Simulation summary

tetragonal NbW₅Mo₄ (101) (P4/mmm), 12.4 Å film; TASK; E_vac − E_F 3.33 eV